Compound & Symmetry & Method & Cell volume per atom [A^3/atom] \\
\hline
zinc-blende GaSb & F-43m & DFT-PBE & 30.0 \\
perovskite RbMnF3 & Pm-3m & AM05 & 15.2 \\
hexagonal ordered In$_{0.5}$Ga$_{0.5}$Te & #186 & DFT (LDA) & 30.9 \\
PbCdTe2 & P-6m2 & r²SCAN+rVV10 & 41.4 \\